First-principles data

We ran PBE on B2NP (Cm) and found that its hole mass (harmonic mean over directions) is 0.405 m_e.

When K (elemental potassium) (Im-3m) is calculated with PBE+D4, the bulk modulus is 7 GPa. Experimentally, it has a bulk modulus of 3.2 GPa (300 K).